Simulation summary

[r²SCAN+rVV10] Si-Al-La-B-O-N glass (cation ratio Si:Al:La:B = 54:26:14:6, N/(N+O) = 0.45) (remark: a learned potential made the glass): density = 3.470 g/cm³, Young's modulus = 132 GPa, mean coordination of the cations = 4.39, mean bond length = 1.910 Å, formation energy = -2.23 eV/atom
[r²SCAN+rVV10] Hf-La-Al-O-N glass (cation ratio Hf:La:Al = 70:23:7, N/(N+O) = 0.43) (remark: a learned potential made the glass): density = 8.552 g/cm³, Young's modulus = 132 GPa, mean coordination of the cations = 5.77, mean bond length = 2.215 Å, formation energy = -2.79 eV/atom
[r²SCAN+rVV10] In–Ge–Te glass (12 at.% In, 17 at.% Ge and 71 at.% Te) (remark: a learned potential made the glass): density = 5.598 g/cm³, Young's modulus = 21.8 GPa, mean coordination = 2.89, mean bond length = 2.782 Å, formation energy = -0.0459 eV/atom
[r²SCAN+rVV10] Ge–Te–S glass (15 at.% Ge, 8 at.% Te and 77 at.% S) (remark: a learned potential made the glass): density = 2.679 g/cm³, Young's modulus = 11.9 GPa, mean coordination = 2.30, mean bond length = 2.206 Å, formation energy = -0.0703 eV/atom